Simulation summary

r2SCAN gives LiSr2Ge6 (#38) a width of the hyperbolic range of photon energy of 1.43 eV, a chroma C* of 8, a lightness L* of 82, a redness a* of 1, a yellowness b* of 8 and a least plasma energy over polarisations of 1.08 eV. r2SCAN gives Be3Si4CN6 (#146) a density of 3.23 g/cm³, an energy above competing phases of 25 meV/atom and a cohesive energy of 5.96 eV/atom. r²SCAN+U with the gap of HSE06, with independent particles predicts that CrVWO6 (#102) has a film's extinction coefficient k at 193 nm of 1.30 and a film's refractive index n at 193 nm of 2.23. a thermal average over PBEsol's bands (fitted to HSE06's) predicts that BaMg2Sb2 (#164) (carriers: electrons) has an electrons' conductivity mass on HSE06's bands of 0.344 mₑ. perturbation theory (r²SCAN) gives TlLaSe2 (#166) (temperature: 600, bands: hse06, carriers: holes, doping: 19) an electronic permittivity, as AMSET was given it of 7.0. r2SCAN gives ZrRuPo (#216) a calculated band gap of 0.19 eV. Meep, on r²SCAN predicts that WGaSi (#129) has a wire-grid extinction ratio at 365 nm of 40.1 dB and a wire-grid transmittance at 365 nm of 61 %. r2SCAN gives a (110) slab of Zn3Te2S (#36) a surface energy of 0.33 J/m2. r²SCAN with independent particles and HSE06's gap, at long wavelengths gives YSiHBrF3 (#63) a long-wave birefringence by independent particles of 0.252 and a long-wave refractive index by independent particles of 1.66. r²SCAN+rVV10 gives Cs4TeI2 (#65) a formation energy of -1.45 eV/atom. r²SCAN+rVV10 gives KNdTi2O6 (Fm-3m) a density of 5.35 g/cm³ and an energy above competing phases of 38 meV/atom. Boltzmann equation in PET-MAD, on a structure that the potential relaxed and DFT didn't gives MoGeAs (#12) (temperature: 300) (remark: without scattering by electrons; metallic, and in good metals electrons carry most of the heat; the lattice part leaves out scattering by electrons, so may be too high) a mean lattice thermal conductivity at 300 K by the Boltzmann equation in a learned potential of 11.79 W/(m K), a lattice thermal conductivity in its best direction at 300 K by the Boltzmann equation in a learned potential of 12.48 W/(m K), a lattice thermal conductivity in its worst direction at 300 K by the Boltzmann equation in a learned potential of 10.51 W/(m K), a ratio of the best direction's lattice thermal conductivity to the worst's at 300 K by the Boltzmann equation in a learned potential of 1.19, a mean lattice thermal conductivity with one isotope of each element at 300 K by the Boltzmann equation in a learned potential of 12.49 W/(m K) and a lattice thermal conductivity along a at 300 K by the Boltzmann equation in a learned potential of 11.84 W/(m K). HSE06 gives Lu3Sc2Al3O12 (#230) a calculated band gap of 6.36 eV. an optimally tuned hybrid (PBE-based) gives Te2SO7 (#31) a tuned share of exact exchange at short range of 23.3 % and a spread of the Wannier function that it's tuned on of 0.95 Å². r2SCAN predicts that Co4AlSi6P (#215) has a magnetic moment of 0.00 μB/atom. r2SCAN predicts that Ag6O8(SO4) (#216) has a magnetic moment of 0.00 μB/atom.